Task: estimate the DFT-r2SCAN result for Si substituting for W in WPt2 in Immm (1 in 9).
Answer: electronic DOS in a window of about ±0.4 eV centered on the Fermi energy 0.477 states/eV per atom

Q: What does DFT-r2SCAN give for a neutral Ni vacancy in Co2NiAl in I-4m2 (32-atom cell)?
A: The electronic DOS in a window of about ±0.4 eV centered on the Fermi energy is 0.766 states/eV per atom, the spin polarization P close to the Fermi level is -57.88 %, the M_tot per cell is 25.37 Bohr magnetons and the maximum site-projected spin moment is 1.835 Bohr magnetons.

Q: What does r2SCAN+D3(BJ)-ATM give for As incorporated on the Se sublattice (site 4 of 5) in Mo4ReS5Se5 in P1 (1 in 10) (remark: doubtful: the cells may differ in a second way, such as a distortion that only some of them made, so their differences needn't come from the stated change)?
A: The electronic DOS in a window of about ±0.4 eV centered on the Fermi energy is 0.085 states/eV per atom, the spin polarization P close to the Fermi level is 13.60 %, the M_tot per cell is 0.997 Bohr magnetons and the maximum site-projected spin moment is 0.363 Bohr magnetons.

Task: estimate the DFT-HSE06 result for Ge incorporated on the Co sublattice in L21 TaCo2Al (1 in 16).
Answer: electronic DOS in a window of about ±0.4 eV centered on the Fermi energy 0.137 states/eV per atom, spin polarization P close to the Fermi level 67.14 %, M_tot per cell 17.04 Bohr magnetons and maximum site-projected spin moment 1.463 Bohr magnetons

Q: What does DFT-PBEsol give for Au3O4 in P2_1/c?
A: The electronic DOS in a window of about ±0.4 eV centered on the Fermi energy is 0.381 states/eV per atom.

Q: What does r2SCAN+SOC give for Re incorporated on the Mo sublattice (next to 8 Mo and 4 Ni) in Mo6PtNi in P4/mmm (1 in 24)?
A: The electronic DOS in a window of about ±0.4 eV centered on the Fermi energy is 0.815 states/eV per atom.

Q: What does AM05 give for a neutral interstitial Ne atom in IrZnIn2 in P6_3/mmc (32-atom cell)?
A: The electronic DOS in a window of about ±0.4 eV centered on the Fermi energy is 0.238 states/eV per atom.

Task: estimate the DFT-PBEsol result for a substitutional Na atom in hcp Ag in P6_3/mmc (1 in 36).
Answer: electronic DOS in a window of about ±0.4 eV centered on the Fermi energy 0.286 states/eV per atom

Q: What does r2SCAN+rVV10 give for ScHf5N6 in C2/m?
A: The electronic DOS in a window of about ±0.4 eV centered on the Fermi energy is 0.286 states/eV per atom.

Task: estimate the DFT-PBEsol result for Ge incorporated on the Ta sublattice in Ta2Co in I4/mcm (1 in 16).
Answer: electronic DOS in a window of about ±0.4 eV centered on the Fermi energy 0.912 states/eV per atom

Q: What does DFT-PBEsol give for Sn incorporated on the As sublattice in Sc5As4S in I4/m (1 in 16)?
A: The electronic DOS in a window of about ±0.4 eV centered on the Fermi energy is 0.226 states/eV per atom.

Task: estimate the r2SCAN+SOC result for Pd12CuSn3 in P4/mmm.
Answer: electronic DOS in a window of about ±0.4 eV centered on the Fermi energy 0.649 states/eV per atom

Q: What does DFT-r2SCAN give for Li substituting for Mg in SrMg4Y3 in P4/mmm (1 in 16)?
A: The electronic DOS in a window of about ±0.4 eV centered on the Fermi energy is 0.939 states/eV per atom.

Q: What does HSE12s give for CoPdCuSn in P3m1?
A: The electronic DOS in a window of about ±0.4 eV centered on the Fermi energy is 0.404 states/eV per atom.

Q: What does rev-vdW-DF2 give for MgAg5Bi2Se8 in I-4m2 (far pair)?
A: The electronic DOS in a window of about ±0.4 eV centered on the Fermi energy is 0.533 states/eV per atom.

Task: estimate the DFT-r2SCAN result for a neutral Au vacancy (next to 5 Au, 4 In and 1 Sn) in Au6In2Sn in C2/m (27-atom cell).
Answer: electronic DOS in a window of about ±0.4 eV centered on the Fermi energy 0.312 states/eV per atom